DFT results

With PBEsol at r2SCAN's lattice, we obtain for an interstitial nitrogen atom adjacent to substitutional carbon in diamond cubic elemental silicon (q = -1, point group Cs) a mean N–Si distance over 2 neighbors of the defect N atom in a 64-site cell with one k-point of 1.654 Å and a mean C–Si distance over 4 neighbors of the defect C atom in a 64-site cell with one k-point of 1.981 Å.
With LAK on r2SCAN geometries, we obtain for an O atom (neighbours Ga at 1.85 Å (which has 4 O), In at 2.09 Å (4 O), In at 2.39 Å (6 O); 3.19 Å from the defect) at an O vacancy (charge +1; the missing O was bonded to 3 In; nearest metals In at 2.0 Å, In at 2.3 Å, In at 2.4 Å, Ga at 3.3 Å and Ga at 3.7 Å) in low-density amorphous InGaZnO4 (4.75 g/cm³) (remark: a learned potential made the glass; this form is never the stable one in HSE06) a Ns↑ − Ns↓ in the atom's PAW sphere of 0.006 electrons and a p contribution to the atom's net spin in its projector augmented-wave (PAW) sphere of 0.091 electrons.
With PBEsol + Boltzmann transport with electron-phonon scattering, we obtain for NaPb3 (space group Pm-3m) (remark: the same calculation in r2SCAN missed its lab check) an intrinsic (phonon-limited) resistivity ρ at 295 K of 22.8 micro-ohm cm and a carrier mean free path of the electrons at 295 K, as the ρλ product over the electron-phonon resistivity of 4.35 nm.
Calculations on the surface reaction CH3CH(ads) + O(ads) → CH2CH(ads) + OH(ads) on Rh(111) with optB88-vdW//rev-vdW-DF2 (remark: the same calculation in rev-vdW-DF2 missed its lab check) yield an energy barrier measured from the isolated adsorbed reactants of 1.39 eV.
Calculations on the reaction O-H* + HfCl4 → O-HfCl3* + HCl at a full inhibitor layer of pivalic acid (bound by tBuCOOH + OH* → C5H9O2* + H2O; 2.8 per nm²) on amorphous SiO2 with 4.1 OH/nm² (in-plane cell area 1.45 nm²) with r2SCAN+rVV10 (remark: not checked against measurements; one patch of a glass that a learned potential made; the slab has a lower form) yield a transition-state energy referenced to the reactants at infinite separation of -0.47 eV, an activation barrier from the adsorbed state of 0.64 eV, a shift of the transition-state energy by the inhibitor, inhibited less uninhibited surface, each at its best site of 0.26 eV, an energy change of reaction from isolated reactants to adsorbed products of -0.64 eV and an energy of the separated products relative to the separated reactants of -0.71 eV.
With rev-vdW-DF2//r2SCAN+rVV10, we obtain for AsH3/hydroxylated m-HfO2(-111), OH density 2.3 nm⁻² terminal and 2.3 nm⁻² bridging (non-dissociative adsorption, θ = 0.76 nm⁻²) (remark: not checked against measurements) an adsorbate binding energy Eb (more negative = stronger binding) of -0.56 eV.
With r2SCAN+rVV10, we obtain for layered hexagonal Al0.83Sc0.17N alloyed with In (12.5% of the cation sublattice), flat layers imposed (stress-free, Al34Sc8In6N48 SQS supercell, one configuration) a volume/cation of 21.83 Å^3 and a c/a ratio of 1.270.
With LC-ωPBE-D3(BJ)/SMD//B3LYP-D4, we obtain for the aqueous cleavage of the B-N bond of B(OH)2-NHB(NH2)2 (a cluster model of boron nitride) by H3PO4 (3 extra explicit H2O, [etchant] = 1 M, associative pathway) (remark: this method missed its lab check) a ΔG of the reactant complex vs. separated reactants (25 °C) of 4.2 kJ/mol, a Gibbs free energy of the first transition state (B-O bond formation) relative to the separated reactants at 25 °C of 39.9 kJ/mol, a Gibbs energy change from the separated reactants to the first intermediate (adduct) at 25 °C of 20.3 kJ/mol, a G(TS2) − G(separated reactants) for H transfer at 25 °C of 24.5 kJ/mol, a Gibbs free energy change from the separated reactants to the second intermediate, an adduct, at 25 °C of -5.0 kJ/mol and a free energy of the third transition state (B-N bond breaking) with respect to the isolated reactants at 25 °C of 20.5 kJ/mol.
Calculations on the gas-phase reaction Rh(allyl)3 + H2 → Rh(allyl)2H + propene with transition-state theory on PBE0-D3(BJ) (remark: not checked against measurements; oxidative addition wasn't searched) yield a log10 of the rate per molecule in s⁻¹ at a co-reactant partial pressure of 100 Pa and 200 °C of -5.7, a log10 of the rate per molecule in s⁻¹ at a co-reactant partial pressure of 100 Pa and 300 °C of -4.0 and a log10 of the rate per molecule in s⁻¹ at a co-reactant partial pressure of 100 Pa and 400 °C of -2.9.
With RPBE, we obtain for a 3-atom Co cluster on clean beta-phase Mo2N(001) (most favorable adsorption geometry found, cluster unreacted with the surface) (remark: the same calculation in r2SCAN+rVV10 missed its lab check; rests on an intact structure that is metastable against reacting with the surface; its magnetic state differs between methods) a cluster binding energy per atom vs. separated adatoms on the surface (positive = bound) of 0.19 eV, an E_(N−1) + E1 − EN (adsorbed clusters and isolated adatom) of 0.60 eV, an energy per metal atom referenced to the bulk phase of the metal of 0.97 eV and an average binding energy per atom of the supported cluster, free-atom reference (positive = bound) of 3.38 eV.
With rev-vdW-DF2 with spin-orbit coupling, we obtain for a parallel-stacked PtSe2 (top)/SnS2 (bottom) bilayer in the AbC AbC configuration (stacking listed bottom to top, anions in uppercase, layers strained to a common in-plane lattice constant) (remark: not checked against measurements) a highest valence-band energy minus the top-side vacuum energy, at 0.31 of the way from the Γ point to the K point of -5.632 eV, a layer-resolved VBM weight (layer 1, numbered bottom to top) of 13 %, a layer-resolved VBM weight (layer 2, numbered bottom to top) of 87 %, an energy of the conduction band bottom at M with the top-side vacuum level set to zero of -5.439 eV, a layer-resolved CBM weight (layer 1, numbered bottom to top) of 91 % and a layer-resolved CBM weight (layer 2, numbered bottom to top) of 9 %.
Calculations on MoO2I2(a) → MoOI2(a) + O(a) on the Mo(321) facet with optB88-vdW//rev-vdW-DF2 (remark: this method puts whole depositions too far uphill; a bond is so stretched that an adsorbate may be little more than its pieces) yield a reaction energy relative to isolated adsorbed species, without coadsorbate interactions of -0.67 eV.